Computed values

Compound	Space group	System	Functional	Remark	Result
Si0.5Ge0.5(100)-(2×1), with one H on each dimer atom	-	etch step (*Ge)(*GeH)(*Si)SiH + HF(g) → (*Ge)(*GeH)(*Si)SiF + H2(g) (HF replacing H), at a site where one Si atom starts bonded to H at 1.49, Si at 2.36, Ge at 2.40, Ge at 2.45 Å, 1.22 nm² cell	ωB97M-V//r2SCAN+rVV10	r2SCAN+rVV10 missed its lab check on barriers; one random arrangement of the alloy	activation energy from the adsorbed state 1.49 eV; ΔETS (relative to the separated reactants) 1.28 eV; backward barrier from the adsorbed product state 2.30 eV; overall barrier including desorption (largest rise from any state to a later one) 1.49 eV
an isolated pair of neutral B and P atoms	-	lowest electronic state found, relative to the separate atoms	scalar-relativistic r2SCAN	not checked against measurements	E_int at R = 0.7 Å 82.11 eV; E_int at R = 0.8 Å 53.49 eV; E_int at R = 0.9 Å 34.71 eV; E_int at R = 1 Å 21.33 eV; E_int at R = 1.1 Å 11.81 eV; E_int at R = 1.2 Å 5.389 eV
monoclinic (P21/c) ZrO2 with Ti on 6.25% of the cation sites	-	clamped to the polar phase's (001) plane at -3% biaxial strain, in its own lowest orientation, one quasi-random Zr30Ti2O64 cell	GGA-PBEsol	not checked against measurements	one third of the trace of the static dielectric tensor at fixed strain 20.4; ε⊥ at constant strain (long axis ∥ film normal, twofold axis in the film plane) 16.9; average high-frequency dielectric constant ε∞ 5.48; lowest principal static κ at fixed strain 16.6; intermediate principal value of the clamped static dielectric tensor 21.6; largest principal static dielectric constant at fixed strain 23.0
wurtzite AlN co-doped with Ca (25% of cation sites) and Hf (25% of cation sites)	-	zero stress, single Al24Ca12Hf12N48 SQS, homogeneous polarization switching via the nonpolar h-BN-like phase	r2SCAN+rVV10	-	mean anion displacement between the two polarization states, relative to the cations 0.994 Å; effective charge of an anion over its travel -3.09 e
rutile cell of 8 TiO2 formula units in which 1 La and 1 Ta occupy Ti sites	-	lowest-energy configuration found, relaxed to zero stress, space group P1, ideal rutile axes with a ≤ b, single domain at 0 K and constant strain	GGA-PBEsol	the same calculation in r2SCAN+rVV10 missed its lab check; the rutile cell is partly reconstructed; the cell is polar, so this may be a frozen ferroelectric's response; undoped rutile TiO2 comes out much too soft	secant permittivity along c between ±1 MV/cm 43.6; induced polarization at 1 MV/cm in the stiffer direction along the c axis 3.65 μC/cm2; energy storage density at 1 MV/cm in the stiffer direction along the c axis 1.80 J/cm³; change in c-axis polarization on applying 1 MV/cm along c with the softer polarity 3.89 μC/cm2; Wst at 1 MV/cm (field along the softer of ±c) 1.95 J/cm³
O at a Σ = 11 (332)[1-10] symmetric tilt GB in body-centred cubic Mo	-	solute coverage of one atom per 0.93 nm²	RPBE	only its sign in r2SCAN was checked against measurements	free-surface minus interface segregation energy per solute atom (Rice-Wang, negative = embrittling), with the solute at its as-cleaved surface site -1.26 eV
C	Fd-3m	Pd on C's site, charge -1, 3 unpaired electrons	r²SCAN	-	Pd off-centering distance d_off 0.00 Å
Si(OH)3-OSi(OH)3 in water	-	reactant, before attack at the bond written as a dash	ωB97M-V/SMD//B3LYP-D4	-	Si–O(leaving group) Wiberg bond index 0.70; intrinsic atomic orbital partial charge on the central silicon atom 1.98 e; leaving-oxygen IAO charge -1.03 e; HOMO level -11.518 eV; lowest unoccupied MO energy (orbital may be spatially diffuse) 0.468 eV
the reaction SiClF3* → SiClF2* + F* on Ni-terminated δ-Ni2Si(100) (axes b < a < c)	-	-	harmonic transition-state theory on optB88-vdW//rev-vdW-DF2	the same calculation in rev-vdW-DF2 missed its lab check on barriers; DFT didn't follow the whole path	log10(kf/s⁻¹) at 200 °C 3.9; log10(kf/s⁻¹) at 300 °C 5.3; log10(kf/s⁻¹) at 400 °C 6.3; log10 of the backward rate constant in site⁻¹ s⁻¹ at 300 °C and unit coverages 1.7; reactive sticking coefficient at 300 °C (log10) -6.2
amorphous indium gallium oxide with an atomic In:Ga ratio of 1:1	-	O atom (bonded to 2 In and 1 Ga; 3.50 Å from the defect) at interstitial H (charge -1; as H on metal; nearest metals In at 1.9 Å, In at 2.0 Å, Ga at 2.6 Å, In at 2.9 Å and Ga at 3.4 Å)	LAK on r2SCAN geometries	such values missed their lab check; a learned potential made the glass; usually not the lowest form at this charge; includes a lasting rearrangement of the glass	NQCC C_Q for ¹⁷O 3.59 MHz
clean NiSi(010) (Pnma setting, b the shortest axis)	-	O atom (in O3Ru; bonded to Ru, and to Si of the surface) of reacted RuO4 (split into O3Ru (on Ni and Si) and O (on Si)), adsorbed at an areal density of 0.89/nm²	r2SCAN ΔSCF on r2SCAN+rVV10 geometries	its lab check passed, but had no case like this; the thin slab distorts; the surface is metastable, as it has a lower form; other products may be lower	binding energy of the O 1s photoemission line (zero at the Fermi level, calibrated using one measured line) 529.10 eV
amorphous InGaZnO4 (cooled at 3 K/ps)	-	O atom (bonded to 2 In, 1 Ga and 1 Zn; 3.77 Å from the defect) at an O vacancy holding one H (charge +1; as H on metal; the missing O was bonded to 1 In, 1 Ga and 2 Zn; nearest metals Zn at 1.7 Å, Zn at 1.8 Å, Ga at 2.1 Å, In at 3.0 Å and Zn at 3.2 Å)	r²SCAN	not checked against measurements; a learned potential made the glass; includes a lasting rearrangement of the glass; without the cell's charged background, about 0.2 eV higher per unit of positive charge; with the core hole its sign may differ	initial-state O 1s core-level binding energy shift relative to the O average in the defect-free film 0.74 eV; change in the atom's initial-state O 1s binding energy on introducing the defect 0.38 eV
a-SiO2 with an OH site density of 4.1 sites/nm²	-	RuO4 adsorbed on a full inhibitor layer of HCOOH (bound by HCOOH + OH* → CHO2* + H2O; 4.1 per nm²), surface cell area 1.45 nm²	r2SCAN+rVV10	one patch of a glass that a learned potential made; the slab has a lower form	smallest separation between an Ru atom of the molecule and an O atom of an inhibitor 3.02 Å; height of the precursor Ru atom above the topmost heavy atom of the undisturbed layer -2.6 Å; total Bader charge of the adsorbed molecule -0.04 e
OH on an isolated monolayer of WSe2	-	molecularly adsorbed at 0.66 per nm²	rev-vdW-DF2//r2SCAN+rVV10	not checked against measurements	ΔE_ads (negative means binding) -0.81 eV
amorphous In-Ga-Zn oxide (In:Ga:Zn = 1:4:1)	-	Ga atom (bonded to 5 O; 3.69 Å from the defect) at interstitial H (charge +1; as a hydroxyl; nearest metals Ga at 2.4 Å, Ga at 2.6 Å, In at 2.6 Å, Ga at 2.8 Å and Ga at 2.9 Å)	HSE06 on r2SCAN geometries	such values missed their lab check; a learned potential made the glass; includes a lasting rearrangement of the glass	⁷¹Ga quadrupole coupling C_Q (eQV_zz/h) -21.7 MHz
atomic C adsorbed on Cu(111)	-	-	rev-vdW-DF2	-	shortest adsorbate-to-substrate C–Cu bond distance 1.83 Å
N(CH3)2 on the Si-terminated C49-TiSi2(021) surface (a < c < b)	-	-	rev-vdW-DF2	-	net QTAIM charge on the adsorbate -0.75 e; work function change upon adsorption at one adsorbate per 1.36 nm² -0.49 eV; maximum harmonic vibrational wavenumber of the adsorbate 3009 1/cm
H-capped Si(111) (every first-layer Si bearing a single H)	-	ordered monolayer of the alkene C4H8 (Si-H* + R-CH=CH2 → Si-CH2CH2R*, R = ethyl), packing density 3.91 molecules/nm², 2 per supercell	rev-vdW-DF2	this kind of calculation missed its lab check	monolayer thickness d between the uppermost atoms of the uncoated substrate and of the molecules, neglecting H 4.9 Å
freestanding Hf0.5Zr0.5O2 membrane with (011) faces and 8 cation layers, derived from the polar oIII polymorph (Pca2_1)	-	polar axis c, Hf and Zr in alternate planes, with 1 × (O replaced by N on the positive face and H⁺ added on the negative face) per 37 Å² cell	r2SCAN+rVV10	not checked against measurements	mean cation q_Bader (cation layer 1 from the +P face) 2.53 e; mean cation q_Bader (cation layer 2 from the +P face) 2.61 e; mean cation q_Bader (cation layer 3 from the +P face) 2.65 e; mean cation q_Bader (cation layer 4 from the +P face) 2.66 e; mean cation q_Bader (cation layer 5 from the +P face) 2.67 e; mean cation q_Bader (cation layer 6 from the +P face) 2.67 e
gaseous IrMeCl2⁺	-	cation of: dichloro(methyl)iridium	ωB97M-V//ωB97X-D3(BJ)	a ground state's spin is unsure	ground state multiplicity M 4
bixbyite indium sesquioxide	-	Ge dopant on an In site, In position of site symmetry S6, defect charge +1, defect density 1E20/cm³, electron-phonon scattering not included	HSE06 (partly with r2SCAN force constants) + T-matrix and Boltzmann transport	the same calculation in r2SCAN missed its lab check on dopants that give free carriers; the defect's scattering is probably a little low	drop in κ_lat at T = 300 K 4.2 %; excess thermal resistivity at 300 K 3.4 m K/kW
the reaction RuCl2(CO)* → RuCl(CO)* + Cl* on Ru/Si-terminated CsCl-type RuSi(110)	-	-	rev-vdW-DF2	this method missed its lab check; the saddle has no imaginary mode on a rigid slab	intrinsic activation energy of the surface step, from the adsorbed reactant 0.23 eV
two H trapped at one O vacancy in amorphous In–Ga–O with an In:Ga cation ratio of 1:5	-	site-averaged	HSE	a learned potential made the glass; not checked against measurements	lowest saddle-point energy relative to the initial site for one H hop between metals, q = 0 0.99 eV; lowest single-step barrier from two metal-bound H atoms to one metal-bound H and a hydroxyl in charge state 0 1.24 eV; lowest one-step barrier height ΔE‡ for converting a pair of M–H species to H2 (q = 0) 1.54 eV
gas-phase reaction Nb(OtBu)5 + NH3 → Nb(NH2)(OtBu)4 + tBuOH	-	-	PBE0-D3(BJ)	not checked against measurements; the saddle lies below the separated products; the barrier from the reactants' complex may be much higher	ΔH^‡ at 298 K for one step, referenced to isolated reactants 13.5 kJ mol⁻¹; single-step activation entropy from isolated reactants at T = 298 K, p = 1 bar -174 J/(mol K)